* Al₂AsP (#166): MACE-MPA-0 (machine-learned potential) shear modulus (Hill average) 43.21 GPa, Young's modulus (Hill average) 112.3 GPa, elastic constant C11 150.0 GPa, elastic constant C12 64.31 GPa, elastic constant C13 68.01 GPa, elastic constant C33 140.3 GPa